Task: estimate the LAK on r2SCAN geometries result for an O atom (bonded to 2 In, 1 Ga and 1 Zn at 1.94 to 2.35 Å) in amorphous InGaZnO<sub>4</sub> quenched at 3 K/ps (non-defective cell, melt-quench realization 5) (remark: such values missed their lab check; a learned potential made the glass).
Answer: ¹⁷O quadrupole coupling C_Q (eQV_zz/h) 2.36 MHz